Calculated properties

[MEAM (force field)] Pt2Mo-type VNi2, -0.8% biaxial strain parallel to (010) (remark: doubtful: it relaxed to a cell whose proportions differ from the given one's by over 8%): strain energy per atom = 2.538 meV atom⁻¹, mean in-plane stress σ_∥ (positive = tensile) = -4.251 GPa
[PBEsol+D3(BJ)] MgAu2GeS4 (I-4) (remark: doubtful: the gap is so narrow that the bands may be inverted): reciprocal of the direction-averaged inverse hole effective mass = 0.172 mₑ
[DFT-PBEsol] Au2AgZn (P4/mmm), at 9 GPa: min. optical phonon freq. at Γ (imag. as negative) = 76.52 cm^-1
[DFT (LDA)] Sn3NO4F3 (R3) (remark: doubtful: it includes the strain energy of another functional's geometry): formation energy = -1.59 eV per atom
[hybrid DFT (HSE06)] CaHgO2 (R-3m), +3% [11-20] uniaxial strain: lattice parameter c = 18.69 Å, D_calc = 6.316 g cm⁻³, mean nearest-neighbour (NN) spacing = 2.075 Å, shortest Ca–neighbor distance in the first coordination shell = 2.374 Å, maximum distance from Ca to its first-shell neighbors = 2.404 Å, avg. transverse strain ε_T = -0.650 %
[SCAN+rVV10] Ca3Sb2S4Te2 (R-3m): conduction-band effective mass = 0.23 mₑ
[GAM] Al5As2Sb3 (Imm2): conduction-band effective mass = 0.08 mₑ
[DFT (r2SCAN)] CsPb2F5 (I4/mmm), -0.8% [100] uniaxial strain: mean atomic volume = 19.3 Å³/atom
[PET-OMAD-S (machine-learned potential)] SrMgGe (Pnma): mean atomic volume = 25.1 Å³/atom
[hybrid DFT (HSE06)] Ga2Te3 (Imm2): calculated band gap E_g = 0.97 eV [lab value: Ga2Te3 (sphalerite, F-43m): band gap = 1.35 eV (298 K)]
[DFT-PBEsol] orthorhombic NiGe (Pnma), -1% biaxial strain in the (001) plane (remark: without LO-TO splitting): top zone-centre optical mode = 285 cm^-1
[hybrid DFT (HSE06)] In3As2 (R-3m): mean atomic volume = 24.3 Å³/atom
[DFT (r2SCAN)] CuZnAs (P63mc), +2.4% biaxial strain parallel to (11-20): min. optical phonon freq. at Γ (imag. as negative) = 38.38 cm^-1
[HSE06+D3(BJ)] Bi2OS2 (C2/m) (remark: without LO-TO splitting): top zone-centre optical mode = 575 cm^-1
[MS-PBEl] Au2Sn (I4/mcm) (remark: doubtful: it includes the strain energy of another functional's geometry): formation energy = -0.12 eV per atom
[DFT (r2SCAN)] InGaB4N6 (Cm): average of the 4 shortest interatomic distances from the B site = 1.744 Å
[hybrid DFT (HSE06)] Sr2AuN (R-3m): formation energy = -0.56 eV per atom
[PET-OMat-S (machine-learned potential)] InNbO4 (Pnc2), -1.2% biaxial strain parallel to (001): strain energy per atom = 2.927 meV atom⁻¹, mean in-plane stress σ_∥ (positive = tensile) = -3.078 GPa
[PBE0] pyrochlore In2Ge2O7: calculated band gap E_g = 3.88 eV [lab value: In2Ge2O7 (C2/m): band gap = 4.43 eV]
[DFT-PBEsol] YAlO3 (Pnma): formation energy = -3.43 eV per atom [lab value: formation enthalpy = -1813.4 kJ/mol (perovskite, 298 K)]
[TM] CsScSTe (R3m): conduction-band effective mass = 0.50 mₑ
[PET-OMat-S (machine-learned potential)] LaZr3Al8 (P3m1): mean atomic volume = 19.0 Å³/atom
[DFT (r2SCAN)] ZnCd2S2Te (Cm): ΔE_mix vs. Imm2 Zn3S2Te and Imm2 Cd3S2Te = 13.89 meV atom⁻¹
[hybrid DFT (HSE06)] SrCaAg4S4 (C2/m): calculated band gap E_g = 1.80 eV
[r2SCAN+SOC] CsTlCu2Br2Cl2 (C2): formation energy = -1.05 eV per atom
[TM] TiNbGe2As2 (P4mm): average DOS within approximately ±0.4 eV of the Fermi level = 0.297 states/eV per atom
[DFT-PBEsol] Ca5NbO6 (C2/m), +2.4% strain along [100], no Poisson relaxation: mean nearest-neighbour (NN) spacing = 2.283 Å, shortest Ca–neighbor distance in the first coordination shell = 2.332 Å, maximum distance from Ca to its first-shell neighbors = 2.487 Å
[PBEsol+SOC] CrWSb4 (I422) (remark: doubtful: it includes the strain energy of another functional's geometry): ΔE_mix vs. I4/mcm CrSb2 and I4/mcm WSb2 = -28.25 meV atom⁻¹
[PET-MAD-S 1.6+D3(BJ) (machine-learned potential)] Ba2SrNSb (P4/mmm): incompressibility = 46 GPa
[DFT-PBEsol] RbIn4I5 (I4/m), +2.25% biaxial strain in the (001) plane: min. optical phonon freq. at Γ (imag. as negative) = 23.49 cm^-1
[evGW0@r2SCAN] SrCa2PbTeSe3 (Pm): calculated minimum direct energy gap = 3.347 eV
[PBE0] Mg2SiO4 (Cmc21): calculated band gap E_g = 7.54 eV [lab value: Mg2SiO4 (forsterite, olivine, Pnma): band gap = 8.8 eV (approximate)]